| Formula | Case | Theory | avg. in-plane σ2D (tension > 0) [N/m] |
|---|---|---|---|
| ZrTiSe4 | sheet, +2% biaxial strain in its plane | GGA-PBEsol | 1.378 |
| Cu2WS4 | sheet, +4% biaxial strain in its plane | r²SCAN | 2.087 |